DFT results

We ran r²SCAN on O at an interstitial site near the interface between (11-20)-oriented 4H-SiC and its SiO2 overlayer (1.0 Å inside a-SiO2 from interface 2, Si coordination number 2 (q = +2) and 2 (q = -2)) (remark: one site in one model; its rebonding leaves an atom further out short of a bond; the same calculation in HSE06 missed its lab check) and found that its defect effective U parameter centered on charge state -1 is -1.01 eV.